Simulation summary

1. rhombohedral BeS4Zn3 (#160), P interstitial: the study of a defect (r2SCAN, against HSE06's band edges) defect's formation energy in mid-gap, under the growth that favours it 2.88 eV, interstitial's formation energy in mid-gap, from its element 2.88 eV
2. monoclinic O6SnTa2 (#15), Na interstitial: the study of a defect (r2SCAN, against HSE06's band edges, with one trapped carrier's self-interaction removed) defect's formation energy in mid-gap, under the growth that favours it 1.96 eV, mid-gap cost of interstitial Na from its element -0.20 eV
3. orthorhombic GaMg2N4Sb (#31), Ni interstitial: the study of a defect (r2SCAN, against HSE06's band edges) defect's formation energy in mid-gap, under the growth that favours it 3.27 eV, interstitial's formation energy in mid-gap, from its element 2.69 eV
4. tetragonal As4BeGe2Zn (#121), Al on the Ge site: the study of a defect (r2SCAN, against HSE06's band edges) defect's formation energy in mid-gap, under the growth that favours it 0.18 eV
5. monoclinic S2TeZn3 (#9), H interstitial: the study of a defect (r2SCAN, against HSE06's band edges) defect's formation energy in mid-gap, under the growth that favours it 1.98 eV
6. chalcopyrite CuInSe2, N interstitial: the study of a defect (r2SCAN, against HSE06's band edges) defect's formation energy in mid-gap, under the growth that favours it 3.87 eV, interstitial's formation energy in mid-gap, from its element 2.84 eV
7. monoclinic O6Si2Sn (#15), P interstitial: the study of a defect (r2SCAN, against HSE06's band edges) defect's formation energy in mid-gap, under the growth that favours it 4.70 eV, interstitial's formation energy in mid-gap, from its element 2.95 eV
8. monoclinic Al2Ca3N4 (#15), H interstitial: the study of a defect (r2SCAN+rVV10, against HSE06's band edges) defect's formation energy in mid-gap, under the growth that favours it 1.06 eV
9. Rb2US4 (I4/mmm), interstitial Ag: the study of a defect (r2SCAN+rVV10, against HSE06's band edges) defect's formation energy in mid-gap, under the growth that favours it 0.33 eV, interstitial's formation energy in mid-gap, from its element 0.10 eV
10. 4H-S2Sn, Ti on the Sn site: the study of a defect (r2SCAN+rVV10, against HSE06's band edges) defect's formation energy in mid-gap, under the growth that favours it 0.68 eV
11. orthorhombic BrKO2S (#59), Rh on the S site: the study of a defect (r2SCAN+rVV10, against HSE06's band edges) defect's formation energy in mid-gap, under the growth that favours it 5.39 eV
12. cinnabar (HgS), Sb on the S site: the study of a defect (r2SCAN+rVV10, against HSE06's band edges) defect's formation energy in mid-gap, under the growth that favours it 1.15 eV
13. dry ice (CO2), H interstitial: the study of a defect (r2SCAN+rVV10, against HSE06's band edges) defect's formation energy in mid-gap, under the growth that favours it 2.64 eV
14. Cd2TeSe (P-4m2), Tl on Cd's site: the study of a defect (r2SCAN+rVV10, against HSE06's band edges, with one trapped carrier's self-interaction removed) defect's formation energy in mid-gap, under the growth that favours it 0.44 eV
15. T2-Al2C2Mg, N on the C site: the study of a defect (r2SCAN, against HSE06's band edges) defect's formation energy in mid-gap, under the growth that favours it 0.85 eV
16. wurtzite-stannite Cu2GeHgS4 (#31), H interstitial: the study of a defect (r2SCAN, against HSE06's band edges) defect's formation energy in mid-gap, under the growth that favours it 1.38 eV